DFT results

cubic CoCu<sub>2</sub>O<sub>4</sub> (Fd-3m); r2SCAN+U; ΔH<sub>f</sub> -0.82 eV atom⁻¹
Ta2NbPt3 (Pmma); r2SCAN; ΔH<sub>f</sub> -0.70 eV atom⁻¹
hexagonal HfLa<sub>3</sub>Sb<sub>5</sub> (P6<sub>3</sub>/mcm); r2SCAN; ΔH<sub>f</sub> -1.20 eV atom⁻¹
monoclinic Al<sub>4</sub>Gd<sub>3</sub>SmO<sub>12</sub> (Pm); r2SCAN; ΔH<sub>f</sub> -3.59 eV atom⁻¹
double perovskite TaInCa<sub>2</sub>O<sub>6</sub>; HSE06; ΔH<sub>f</sub> -2.78 eV atom⁻¹
triclinic Fe<sub>9</sub>O<sub>10</sub> (P-1); r2SCAN+U; ΔH<sub>f</sub> -1.48 eV atom⁻¹
Bi2GeTe4 (R-3m); r2SCAN+D4; ΔH<sub>f</sub> -0.19 eV atom⁻¹; vs measured: formation enthalpy -114 kJ/mol
chalcopyrite InAgS<sub>2</sub>; r2SCAN+rVV10; ΔH<sub>f</sub> -0.56 eV atom⁻¹
tetragonal Zr<sub>3</sub>As (P4<sub>2</sub>/n); r2SCAN; ΔH<sub>f</sub> -0.83 eV atom⁻¹
triclinic V<sub>2</sub>CoO<sub>6</sub>; r2SCAN+U; ΔH<sub>f</sub> -2.12 eV atom⁻¹
HfVSi (P4/nmm); r2SCAN; ΔH<sub>f</sub> -0.78 eV atom⁻¹
orthorhombic Pr<sub>7</sub>Li<sub>8</sub>Ge<sub>10</sub> (Cmmm); r2SCAN+rVV10; ΔH<sub>f</sub> -0.79 eV atom⁻¹
CrTiVTe4 (Cm); r2SCAN; ΔH<sub>f</sub> -0.65 eV atom⁻¹
monoclinic In<sub>3</sub>YN<sub>4</sub> (Cm); r2SCAN; ΔH<sub>f</sub> -0.48 eV atom⁻¹
orthorhombic CsPN<sub>2</sub> (Cmce); rev-vdW-DF2; ΔH<sub>f</sub> -0.60 eV atom⁻¹
monoclinic InMg<sub>2</sub>AgSe<sub>4</sub> (Cm); HSE06; ΔH<sub>f</sub> -0.96 eV atom⁻¹
monoclinic Co<sub>2</sub>Mg<sub>3</sub>Nd<sub>4</sub> (P2/m); r2SCAN; ΔH<sub>f</sub> -0.06 eV atom⁻¹
Cu2MgO3 (Pmmn); r2SCAN+U; ΔH<sub>f</sub> -1.54 eV atom⁻¹
monoclinic HfO2 (P21/c); r2SCAN+U; ΔH<sub>f</sub> -3.90 eV atom⁻¹; vs measured: formation enthalpy -1144.7 kJ/mol (monoclinic, 298 K)
hexagonal Al<sub>3</sub>Zr<sub>5</sub>C (P6<sub>3</sub>/mcm); r2SCAN; ΔH<sub>f</sub> -0.57 eV atom⁻¹
monoclinic Nb<sub>2</sub>Se (C2/m); PBEsol; ΔH<sub>f</sub> -0.58 eV atom⁻¹
Fe7Ni5 (Cmmm); r2SCAN; ΔH<sub>f</sub> -0.04 eV atom⁻¹
Nb5Se2 (I4/mmm); r2SCAN; ΔH<sub>f</sub> -0.52 eV atom⁻¹
monoclinic Ac<sub>2</sub>Ca<sub>3</sub>Si<sub>4</sub> (P2<sub>1</sub>/c); r2SCAN; ΔH<sub>f</sub> -0.69 eV atom⁻¹
Sn2TeS (Pm); r2SCAN+rVV10; ΔH<sub>f</sub> -0.34 eV atom⁻¹
rhombohedral ZrUC<sub>2</sub> (R-3m); r2SCAN; ΔH<sub>f</sub> -0.63 eV atom⁻¹